Calculated properties

DFT-PBEsol predicts that MnFe₃Zn₂Al₂ in Fmmm has a mixing energy relative to Fe₂ZnAl and Mn₂ZnAl in the P4/mmm structure of -6.176 meV per atom, a Poisson's ratio (Voigt–Reuss–Hill average) of 0.317, a longitudinal sound velocity vl (polycrystalline) of 5.844 km/s, an isotropic aggregate VS of 3.026 km/s and a θD^el of 437.3 K. DFT (LDA) gives MnFeZnAl in Pmmm (remark: doubtful: it includes the strain energy of another functional's geometry) a mixing energy relative to Fe₂ZnAl and Mn₂ZnAl in the P4/mmm structure of -14.79 meV per atom.